Computed values

Within DFT (PBEsol), the rhombohedral PtAgBi6 (11-20) surface (R-3) (3.5 Å film) is found to have an avg. NN distance rNN of 2.803 Å, a vertical distance between the film's topmost and bottommost nuclei of 2.447 Å and a separation of the closest pair of atoms of 2.704 Å. A thin (110)-oriented layer of WRu2Si (about 8 Å thick (on the ordered crystal's own axes), with Fe for the outermost Ru) was studied in HISS, where its net magnetization equals 0.51 μ_B/atom.